[Au(C₁₀H₁₃N₂O₈)(OH)]⁻ dissolved in water, distorted square pyramidal, singlet, ligand bound by 2 amine N and 2 carboxyl O, protonated at carboxyl O; ligand, in any protonation state: ethylenediaminetetraacetate by ωB97M-V/SMD//B3LYP-D4 with no outer waters -> min. WBI, Au–O(ligand carboxyl) 0.38, largest Wiberg bond index between Au and a carboxyl O of the ligand 0.41, max Au–N(amine, ligand) WBI 0.40, WBI of the Au–O(hydroxide) bond 0.44